Calculated properties

At the r2SCAN level, La₄InO₃(10-15) (P6₃/mmc, #194) shows a surface energy σ of 0.86 J/m2.

According to r²SCAN+rVV10, GeSO₄ (Pnma, #62) has a mean atomic volume of 13.1 Å³/atom.

According to r2SCAN, Zr₂N (I4₁/amd, #141) (spin-orbit: if heavy) has a minimum over directions of the phonon-limited resistivity ρ at room temperature (r2SCAN, with SOC correction if any) of 44.62 μΩ·cm, a ρ_max/ρ_min over directions (r2SCAN, SOC-corrected where applicable) of 1.05, a Ziman resistivity ρe-ph at T = 77 K (r²SCAN plus SOC correction, if any) of 5.89 μΩ·cm, a relative increase in electron-phonon resistivity with temperature at room temperature in r²SCAN (spin-orbit correction included, if any) of 0.402 % per K, a τ_Drude (300 K, r2SCAN, SOC-corrected where applicable) of 10.0 fs and a plasma energy ħω_p calculated with r2SCAN, including any SOC shift of 3.26 eV.

According to r²SCAN+U+rVV10, LuCuO3 (P-1) has a D_calc of 8.12 g/cm³ and a signed distance to the hull of all other phases (positive above) of 70 meV/atom.

At the r2SCAN level, Fe₄CoPd (P3m1, #156) shows a maximum magnetic moment on an individual atom of 3.14 μ_B, a μ_0M_s of 2.19 T, a magnitude of the spin polarisation of the Fermi-level density of states of 70 % and an energy gain of the FM state over the most stable alternative spin configuration of 95 meV per magnetic atom.

According to PBEsol, Sn₇Sb₂Te₂(0001) (R-3m, #166) has a work function Φ of 4.13 eV.

According to r²SCANh, In₁₄O₁₅ (Cm, #8) has a mean atomic volume of 17.8 Å³/atom.

According to the Bethe-Salpeter equation (on r²SCAN's bands), Na₃NbO₄ (C2/c, #15) has a lowest singlet exciton binding energy from the Bethe–Salpeter equation of 1.840 eV, an E(S1) − E(T1) of 484.6 meV, a f_osc (first bright exciton, optimal polarization) of 0.6 per nm³, a total oscillator strength f_tot of the first bright exciton of 0.19 per nm³, a splitting between the lowest singlet and the first non-dark singlet of 42 meV and an energy of the first bright exciton relative to the lowest singlet exciton of 371 meV.

At the Boltzmann equation in PET-MAD, on a structure that the potential relaxed and DFT didn't level, ordered LuI₀.₅Br₂.₅ (F222, #22) (temperature: 300) shows a κC/(κP + κC) at room temperature (phonon BTE, ML potential) of 18.83 %, a 4ph share of the total scattering rate of heat-carrying phonons at room temperature (phonon BTE with an ML potential) of 20.2 %, a cutoff MFP giving half of the total lattice thermal conductivity at room temperature by the BTE with a machine-learned force field of 18.7 nm, a MLIP lattice thermal conductivity in the a direction at room temperature from the phonon BTE of 0.43 W/mK, a phononic thermal conductivity κph parallel to the crystallographic b axis at room temperature from the BTE with a machine learning potential (MLP) of 0.47 W/mK and a κph ∥ c (300 K, BTE, ML potential) of 0.51 W/mK.

According to r²SCAN with the gap of HSE06, with independent particles, AgCuSb₂Se₄ (C2/c, #15) has a largest principal refractive index at 1550 nm of 3.75.

According to r2SCAN, Hf₂TaPt₆(100) (Cmcm, #63) has a surface energy σ of 1.85 J/m2.

According to r2SCAN, Ni10Ge2AsO16 (R-3m) has a magnetic moment of 0.26 μB per atom.